[r2SCAN] KMgH3 in Pm-3m: formation energy = -0.4 eV/atom
[r2SCAN] La3ScSb2 in P-4m2, no. 115: formation energy = -1.0 eV/atom
[PBE] MoRu2Be in Fm-3m: formation energy = -0.1 eV/atom
[r2SCAN] MgGe(PO4)2 in C2/m, no. 12: formation energy = -2.4 eV/atom
[r2SCAN] Y2S3 in Pnma, no. 62: formation energy = -2.4 eV/atom [measured: Y2S3 (P21/m): formation enthalpy -1180 kJ/mol, or -2.446 eV/atom (298 K)]
[r2SCAN+rVV10] Zr2AsPo2 in R-3m, no. 166: formation energy = -1.0 eV/atom
[r2SCAN] MgIrIn2 in Fm-3m: formation energy = -0.1 eV/atom
[r2SCAN] K2LiNbO4 in I-4: formation energy = -2.4 eV/atom